Computed values

According to r2SCAN+SOC, the neutral Mo vacancy (VMo) (next to 2 Ta and 6 W) in TaW5Mo6 (space group Immm, orthorhombic) (24-atom supercell) has a DOS near EF (about ±0.4 eV) of 0.477 states/eV per atom.

At the mBEEF level, a (110)-oriented surface of AgCu2 (space group I4/mmm, tetragonal) (5.7 Å thick) shows a DOS near EF (about ±0.2 eV) of 0.344 states/eV per atom.

At the DFT-HSE06 level, MgSiO3 post-perovskite (space group Cmcm) shows an a-axis lattice constant of 2.679 Å, a length of lattice vector b of 9.085 Å, a c of 6.646 Å, a theoretical density of 4.122 g cm⁻³, an average nearest-neighbor distance of 1.839 Å and a minimum nearest-neighbour distance of 1.788 Å. Experiment gives MgSiO3 (phase not stated) a density of 3.19 g/cm³ (monoclinic).

At the DFT-HSE06 level, Al incorporated on the Si sublattice (AlSi) in TiNi2Si2 (space group I4/mmm, tetragonal) (dopant: Al, 10%) shows a DOS near EF (about ±0.4 eV) of 0.510 states/eV per atom.